DFT results

Within r2SCAN+rVV10, Pt<sub>2</sub>Ga<sub>2</sub>Te<sub>5</sub> [P-3m1, trigonal] is found to have an E<sub>f</sub> of -0.4 eV atom⁻¹.